Formula	System	Functional	Remark	d_min(Al–C) [Å]	Longest Al–C bond [Å]	Length of the Al-O bond to the substrate [Å]	Height above the topmost non-hydrogen atom of the adsorbate-free surface [Å]
trimethylsilylated α-cristobalite SiO2(101) (2.4 OSiMe3/nm², 2.4 OH/nm²)	Al atom (bonded to 3 C, and to O of the surface) of intact adsorbed AlEt3, adsorption density 0.61 nm⁻²	r2SCAN+rVV10	one of several forms of this termination	1.97	1.98	2.00	-1.5